DFT results

At the HSE06 level, Pt on Ga's site in wurtzite GaN (space group P63mc) (charge 0, spin 3/2, about C3v symmetry, nucleus: Ga with 4 N at 1.94 to 1.95 Å, 6.38 Å from the atom with the most spin, mean of 6 alike) (remark: the isotropic part lacks core polarization) shows an isotropic ⁶⁹Ga hyperfine coupling a of 1.37 MHz and an axial ⁶⁹Ga hyperfine coupling b (A∥ = a + 2b) of 0.21 MHz.